First-principles data

RbTlF4 (I41/amd, No. 141) was studied in PBE, where its formation energy equals -2.05 eV per atom.

Sc5OsTl3 (P63/mcm) was studied in r2SCAN, where its formation energy equals -0.40 eV per atom.

ScAlO3 perovskite (Pnma) was studied in diffusion Monte Carlo on cohesion (with LDA's fixed nodes, against r²SCAN), where its DMC correction to the cohesive energy equals -0.06 eV per atom.

Within PBE, Rb2AgCuF6 (Fm-3m, No. 225) is found to have a maximum on-site magnetic moment of 0.86 Bohr magnetons, a net magnetization of 0.00 T, an absolute value of the spin polarization at EF of 0.0 % and an energy of the lowest non-ferromagnetic order relative to the ferromagnetic state of -65 meV per magnetic atom.